DFT results

PBEsol predicts that Si: silicon with 2 C, 1 Ge and 1 H added, and 1 Si removed, in charge state −1, structure 1acbba has an energy from the start of -0.02 eV.